First-principles data

r2SCAN, from the Fermi surface predicts that Y1 Zn2 (Imma, No. 74) has an average unscreened plasma frequency of 4.11 eV.
r2SCAN+rVV10 gives Al2 I1 La2 (P63/mmc, No. 194) a current spin polarisation (positive for majority spin) of 0.0 %, a root-mean-square Fermi speed ⟨v_F²⟩^(1/2) of 5.14 10⁵ m/s, a smallest unscreened plasma frequency for any polarisation direction of 1.31 eV, a ρλ of 30.2 10⁻¹⁶ Ω m², a ρ0λ along the optimal transport axis of 21.8 10⁻¹⁶ Ω m² and a resistivity scaling figure of merit ρ0 × λ (worst axis) of 136.9 10⁻¹⁶ Ω m².
r2SCAN+U predicts that wurtzite MnO (P63mc, No. 186) has an E_f of -1.97 eV/atom. In experiments on MnO (Fm-3m), the formation enthalpy is -90 kcal/mol, or -1.95 eV/atom.
HSE06 gives AgAlPo2 (I-42d) an atomic volume of 34.0 Å^3/atom.
r2SCAN predicts that Na4Nb3SbO12 (R-3) has a total magnetic moment per atom of 0.00 μ_B/atom.
r2SCAN predicts that B2 Ru2 Sr1 (I4/mmm, No. 139) has an energy relative to competing phases of -25 meV per atom and a DOS at EF of 0.42 per eV per atom.
r2SCAN+U+rVV10 predicts that Br2 V1 (P-3m1, No. 164) has a conduction-band density of states effective mass of 6.05 m₀, a smallest vertical gap to the next band up among states near the conduction band edge of 0.01 eV, a minimum directional electron effective mass of 2.98 m₀, an electron effective mass in the heaviest direction of 4.08 m₀, a splitting between the lowest and next conduction bands at the conduction band minimum of 0.06 eV and a DOS effective mass md* for holes of 6.53 m₀.
r2SCAN+rVV10 predicts that CrSeS (C2/m) has a highest magnetic moment on any atom of 2.78 μ_B, a μ0M of 0.00 T and a FM stabilisation energy against the most favourable competing order of -27 meV per magnetic atom.
r2SCAN predicts that Cs1 F3 (I4/mcm, No. 140) has a mass density of 3.80 g/cm³, an energy relative to competing phases of 16 meV per atom and a cohesion energy of 2.39 eV/atom.
r2SCAN+rVV10 gives clinopyroxene ZnSiO3 (C2/c) an E_f of -2.50 eV/atom. Experiment gives it a formation enthalpy of -1262 kJ/mol, or -2.616 eV/atom (monoclinic, 298 K).
r2SCAN+rVV10 gives Cs2Se (Fdd2) a total magnetic moment per atom of 0.00 μ_B/atom.
isotropic Eliashberg theory in r2SCAN gives Sb1 Tl2 (P-62m, No. 189) an isotropic Eliashberg Tc of 2.8 K.
r2SCAN+rVV10 predicts that KPbLaCl6 (P-6) has a mass density of 4.35 g/cm³, an energy relative to competing phases of -5 meV per atom and a cohesion energy of 4.09 eV/atom.
r2SCAN gives H2 Na2 Pt1 (Fdd2, No. 43) a theoretical Eg (direct) of 1.08 eV.
r2SCAN+D3 gives NaNH2 (C2/c) an energy relative to competing phases of -79 meV per atom.
r2SCAN+rVV10 predicts that Ba2 Bi3 K2 Rb1 (I-42m, No. 121) has a mass density of 5.08 g/cm³ and a cohesion energy of 2.61 eV/atom.